DFT results

The point defect Ge_C in SnMn3C (Pm-3m) (1 in 8) was studied in r²SCAN, where its substitution energy equals 1.98 eV. Within r²SCAN, the point defect Ge_Si in gittinsite (ZrCaSi2O7) (1 in 6) (remark: doubtful: the cell isn't fully relaxed) is found to have a substitution energy of 3.75 eV. The point defect As_V in tetragonal scheelite VBiO4 (1 in 4) was studied in GGA-PBEsol, where its substitution energy equals 3.84 eV. Within HSE, Sr substituting for K (9-fold site) in K2HZnSbS4 (P-1) (1 in 8) (remark: doubtful: a missing or small moment may come from starting with too little spin, or none) is found to have a substitution energy of -0.02 eV.